The (010) surface of Ge2SeTe (Cm) (10.1 Å film) was studied in HSE06, where its ionization energy equals 5.1 eV.
Within MS-B86bl, the (001) surface plane of ordered Ge₀.₂Si₀.₈ (I4₁/amd) (hydrogen-terminated film, 13.7 Å thick) is found to have an electron affinity of 3.7 eV.
Within r2SCAN+SOC, a substitutional Y atom in body-centered cubic Au (1 of 32 replaced) is found to have a density of states within about 0.4 eV of the Fermi level of 0.271 states/eV per atom.
Cu₂Sc₂Sn (P4/mbm) was studied in HSE06, where its calculated band gap equals 0.0 eV.
Within HSE06, a neutral Y vacancy (site 3 of 3) in Y5PdCu4 (P4/mmm) (40-atom cell, from the pure elements) (remark: doubtful: it includes the strain energy of another functional's geometry) is found to have a formation energy of 2.4 eV.
beta′-Mg₉Si₅ was studied in r2SCAN+D3(BJ) (remark: doubtful: the average over energy may be far from the value at the Fermi level itself, and can even change the other way), where its density of states within about 0.4 eV of the Fermi level equals 0.066 states/eV per atom.
Within HSE06, the (010) surface plane of Cu₂GeHgS₃Se (Cm) (slab thickness = 11.7 Å) is found to have a mean distance to the nearest neighbour of 2.283 Å, a distance between the film's outermost nuclei of 11.82 Å and a shortest distance between two atoms of 2.136 Å.
Within PBEsol, ceria (CeO₂) is found to have a lattice constant a of 5.398 Å. When CeO2 (Fm-3m) is measured, a = 5.41 Å (fluorite, X-ray diffraction).
HfTe (I4₁md) was studied in N12-SX, where its calculated band gap equals 0.0 eV.
The (10-10) surface plane of I₂RbTl (R-3m) (slab thickness = 8.7 Å) was studied in HLE16, where its calculated smallest direct gap equals 3.370 eV.
Within vdW-DF2, a Sb substitutional on Mo (next to 3 S and 3 Se) in Mo₃NbS₄Se₄ (P-6m2) (with 16.7% antimony) is found to have a density of states within about 0.4 eV of the Fermi level of 0.313 states/eV per atom.
Within HSE06, AsBa₄Se₂ (Cmcm) is found to have a density of states within about 0.4 eV of the Fermi level of 0.510 states/eV per atom.
The (11-20) surface of KLi2As (R-3m) (11.0 Å film) was studied in PBEsol, where its surface energy equals 0.7 J/m².
Within r²SCAN, the (010) surface of Fe3Pt2Ni (C2/m) (7.9 Å film) is found to have a mean distance to the nearest neighbour of 2.482 Å, a distance between the film's outermost nuclei of 6.616 Å and a shortest distance between two atoms of 2.411 Å.
Within AM05, the (010) surface of Cs4RhO4 (C2/m) (9.9 Å film) (remark: doubtful: the gap is so narrow that the bands may be crossed or inverted) is found to have a calculated band gap of 0.0 eV.
Within LDA, the (100) surface of ZnIn2SnSb4 (I-42m) (6.4 Å film) is found to have a calculated smallest direct gap of 0.241 eV.
Within LDA, Ta4Se3S5 (Cm) (remark: doubtful: it includes the strain energy of another functional's geometry) is found to have an energy of mixing from TaSe2 and TaS2 in the R-3m structure of -0.760 meV/atom.
Within N12, V substituting for Hf in HfTi4NbN6 (P4mm) (1 in 4) (remark: doubtful: it includes the strain energy of another functional's geometry) is found to have a substitution energy of 1.4 eV.
Within PBEsol, GaInLiNaS₄ (I-4) is found to have a volume of 23 Å³ per atom.
Within GFN1-xTB (tight binding), NbS₃SeW (P3m1) (remark: doubtful: it relaxed to a cell whose proportions differ from the given one's by over 8%) is found to have a density of states within about 0.4 eV of the Fermi level of 0.532 states/eV per atom.
In5Bi (R32) was studied in r²SCAN, where its volume equals 28 Å³ per atom.
A neutral missing B atom (5-fold site) in B₃CsH₈ (Cmcm) (72 atoms per supercell) was studied in LDA, where its net spin moment of the cell equals 1 μB and its largest spin moment on one atom equals 0.463 μB.
The (100) surface plane of NbPt₂ (Immm) (slab thickness = 5.6 Å) was studied in r²SCAN, where its mean distance to the nearest neighbour equals 2.630 Å, its distance between the film's outermost nuclei equals 4.032 Å and its shortest distance between two atoms equals 2.617 Å.
TaWCo3 (Cc) was studied in PET-OMat-S (machine-learned potential), where its volume equals 13 Å³ per atom.
A neutral missing Ag atom (next to 9 Ag and 3 Cu) in Ag₂Al₂Cu (R3m) (35 atoms per supercell) was studied in HSE06, where its density of states within about 0.4 eV of the Fermi level equals 0.265 states/eV per atom.
Within r²SCAN, a neutral Bi-on-Sb antisite (site 1 of 2) in Y6As2Sb3Bi (P-1) (36-atom cell, from the pure elements) is found to have a formation energy of 0.6 eV.
Within MS-B86bl, CrN₅Ti₂Zr₂ (I4mm) (remark: not the ground state; doubtful: it includes the strain energy of another functional's geometry) is found to have a formation energy of -1.4 eV per atom.
Within vdW-DF-cx, the (100) surface plane of AgBa₂O₆Sb (I4/m) (slab thickness = 8.4 Å) (remark: doubtful: the gap is so narrow that the bands may be crossed or inverted) is found to have a calculated smallest direct gap of 0.096 eV.
Within BEEF-vdW, N₃Sc₂Y (Pmmn) (remark: doubtful: it includes the strain energy of another functional's geometry) is found to have a formation energy of -1.8 eV per atom.
Ag₂BaO₂ (I4₁/amd) was studied in HSE06, where its onset of strong absorption (10 per μm) equals 3.600 eV, its reflectance at 589 nm equals 15.87 %, its refractive index at 589 nm equals 2.324, its extinction coefficient at 589 nm equals 0.000, its refractive index at 193 nm equals 1.756 and its extinction coefficient at 193 nm equals 1.382.
A neutral Ge vacancy (next to 1 C) in Sn2Ge3C (Cm) (30-atom cell, from the pure elements) was studied in SOGGA (remark: doubtful: it includes the strain energy of another functional's geometry), where its formation energy equals 0.5 eV.
Within PBEsol, AlY₂Zn₂ (P4/mbm) is found to have a formation energy of -0.4 eV per atom.